First-principles data

crystal & space group & system & functional & DMFT reflectance at 633 nm [%] & α(633 nm) from DMFT [per μm] & photon energy at which an insulator's DMFT absorption coefficient reaches 5 μm⁻¹ [eV] & DMFT solar absorptance of an insulating film 200 nm thick [%] \\
\hline
NiMn2O4 & P4122 & double counting: fixed, bands: r2scan, kelvin: 600, wavelength: 633 & r²SCAN+DMFT at 600 K with no U on the anions and a fixed double counting & 25 & 15.4 & 0.8 & 86 \\
TiNbO₄ & I4₁md, no. 109 & double counting: following, bands: r2scan, kelvin: 600, wavelength: 633 & r²SCAN+DMFT at 600 K with no U on the anions & 16 & 6.8 & 1.1 & 56 \\